rhombohedral BaBrNSr [No. 160] | revTPSS | mean atomic volume 27.1 Å³ per atom
tetragonal LaLiOS [No. 129] | PBEsol | density ρ 4.727 g/cc | ⟨d_NN⟩ 2.389 Å | unit cell dimension a 3.974 Å | c 8.628 Å | average distance from the La site to its 4 nearest neighbors 2.343 Å
IMgPZn, atomically thin sheet, ΔL/L_0 = +3% along the in-plane direction orthogonal to a shortest lattice vector, other dimensions clamped | PBE+D3(BJ) (remark: doubtful) | EA 2.23 eV
rhombohedral AlN₅Sc₄ [No. 166] | PBE (remark: doubtful: it includes the strain energy of another functional's geometry) | formation energy -1.80 eV/atom
LaYAl2O6 [I-42m], -3.6% uniaxial strain along [100], other dimensions held | PET-MAD-S 1.6 (machine-learned potential) | strain energy E_s 16.98 meV per atom | uniaxial tensile stress (negative in compression) -15.08 GPa
Hf₂S₃Se, atomically thin sheet | PBE | ionization potential (IP) 6.05 eV
trigonal Al₂LuO₆Y [No. 164] | PBEsol | CBM effective mass 0.38 m0
ScNbO4 [Pmn21] | MACE-MPA-0 (machine-learned potential) | mean atomic volume 12.1 Å³ per atom
rhombohedral AsBGaSb [No. 160] | PET-OMAD-S (machine-learned potential) | lowest optical-branch frequency at the BZ center (negative for an imaginary mode) 23.91 cm-1
SrZrO3 [Cmcm] | PBEsol | unit cell dimension a 8.140 Å | lattice constant b 8.238 Å | c 8.204 Å | density ρ 5.477 g/cc | ⟨d_NN⟩ 2.186 Å | shortest center-to-vertex distance in the Sr coordination polyhedron 2.489 Å; vs lab value: SrZrO3 (Pnma): density 5.48 g/cm³
4H-Ge [No. 194] | PBEsol | C44 38.26 GPa | Poisson's ratio ν_H in the Hill approximation 0.217 | empirically predicted hardness H_V 6.720 GPa | longitudinal sound velocity v_l (polycrystalline) 4.822 km/s | v_t (polycrystal) 2.899 km/s | elastic Debye temperature θ_D 336.8 K; vs lab value: Ge (Fd-3m): microindentation hardness 800 kgf/mm² (single crystal), longitudinal speed of sound 5.41 km/s, transverse speed of sound 3.18 km/s (298 K, quasi-isotropic); Ge (cubic, Fd-3m): Poisson's ratio 0.278; Ge (diamond, Fd-3m): Debye temperature 370 K (0 K)
wurtzite BP | PBE | CBM effective mass 0.35 m0; vs lab value: BP (zincblende, F-43m): electron mass 0.67 m_e (300 K)
cubic CrInLa₄ [No. 216] | PBE | mean atomic volume 31.2 Å³ per atom
TaAg3 [Pm-3m], -3% uniaxial strain along [111] | PBE | DOS near E_F (about ±0.2 eV) 1.877 states/eV per atom | uniaxial tensile stress (negative in compression) -3.404 GPa
fcc Ti | PBE | unit cell dimension a 4.104 Å | density ρ 4.600 g/cc | ⟨d_NN⟩ 2.902 Å; vs lab value: Ti (P63/mmc): density 4.5 g/cm³ (298 K); Ti (fcc, Fm-3m): a = 4.02 Å (film, nanostructure, nanocrystalline, initial growth stage, ion-beam sputtered)
monoclinic GaO₃Sc [No. 12] | SevenNet-l3i5 (machine-learned potential) | formation energy -2.60 eV/atom
monoclinic Ag₃Au₂Ga₂In₅ [No. 8] | PBEsol | first-shell ⟨d⟩ at the Ga site 3.085 Å
CsBaClI2 [Pmmm], on the lattice of CsPbClI2 | HSE06 | computed band gap 4.08 eV
IrCo [R-3m] | PBEsol | mean atomic volume 12.4 Å³ per atom
Au [Fm-3m] | PBEsol | DOS near E_F (about ±0.2 eV) 0.284 states/eV per atom | mean magnitude of the group velocity on the Fermi surface 13.36 10⁵ m/s | direction-averaged Drude plasma frequency 8.939 eV | product of resistivity and electron mean free path, averaged over directions 8.354 10⁻¹⁶ Ω m²; vs lab value: plasma energy 8.9 eV (Drude fit with constant interband permittivity)
Ho2V2O7 [Fd-3m] | PBE+U | formation energy -3.25 eV/atom
tetragonal Ba₂O₆SnZr [No. 123], (001)-plane biaxial strain: +2.4%, cell clamped out of plane | r2SCAN | CBM effective mass 0.31 m0
Mg3Zn2O5 [C2/m] | PBE | mean atomic volume 9.8 Å³ per atom
monoclinic AlC₂SiTi₄ [No. 6] | PBE | computed band gap 0.00 eV